amorphous multicomponent oxide with In, Ga and Zn cations in a mole ratio of 1:3:2, Ga atom (bonded to 4 O at 1.84 to 1.89 Å), defect-free, quenched sample 1; HSE06 on r2SCAN geometries (remark: such values missed their lab check; a learned potential made the glass); quadrupole coupling C_Q of ⁷¹Ga: -11.5 MHz
the gas-phase insertion MoOCl3 + SiCl2 → MoO(SiCl3)Cl2; r2SCAN-D4//ωB97X-D3(BJ) (remark: the same calculation in ωB97M-V missed its lab check on activation energies); transition-state enthalpy at 298 K (relative to the separated reactants, doublet path, step 2 of 2): -135.7 kJ/mol